Calculated properties

* interstitial H near the SiO2/Si0.5Ge0.5(001) interface, with Si0.5Ge0.5 strained to match Si, Si0.5Ge0.5 side of interface 2, 4.0 Å in, coordinated by 2 Si when charged +1 and by 1 Si when charged -1: HSE06 hybrid DFT (remark: one site in one model; a metastable level; this method missed its lab check) transition level above valence band of Si0.5Ge0.5 (0/-1) 0.11 eV, transition level below conduction band of Si0.5Ge0.5 (0/-1) 0.63 eV, transition level above valence band of amorphous SiO2 (0/-1) 4.80 eV, transition level below conduction band of amorphous SiO2 (0/-1) 2.67 eV